Simulation summary

- Ta2Co2Al (P4/mbm), -1.5% biaxial strain in the (001) plane: LDA density of states within about 0.2 eV of the Fermi energy 0.601 states/eV per atom, mean in-plane stress σ∥ (positive = tensile) -4.183 GPa
- FePt2Zn (P4/mmm): LDA density of states within about 0.2 eV of the Fermi energy 0.490 states/eV per atom, average Fermi velocity 5.427 10⁵ m/s, DOS spin polarization near EF -34.78 %, highest spin moment of any atom 2.783 μ_B, M_orb for the most magnetic atomic species 0.089 μ_B